First-principles data

PBEsol+D3(BJ) predicts that Sr5Se4Te (space group I4/m, No. 87) has a calculated band-gap energy of 2.34 eV.

AM05 gives the Pd2Sc2Ge(100) surface (space group C2/c, No. 15) (8.5 Å film) a calculated band-gap energy of 0.00 eV.